DFT results

Cu2TlS2 (space group I4/mmm, #139)
functional: DFT-PBE
heat of formation: -0.26 eV per atom

ZrNbMo2 (space group Fm-3m, #225)
functional: MACE-MPA-0 (machine-learned potential)
heat of formation: -0.01 eV per atom